Calculated properties

Task: estimate the hybrid DFT (HSE06) result for Al2RuCu (space group Fm-3m) (on the lattice of Ti2RuCu).
Answer: density of states within about 0.2 eV of the Fermi energy 0.349 states/eV per atom and average Fermi velocity 8.145 10⁵ m/s

Task: estimate the DFT (r2SCAN) result for Tl2In3Cl2Br3 (space group Cm, monoclinic).
Answer: ΔE_f -0.95 eV atom⁻¹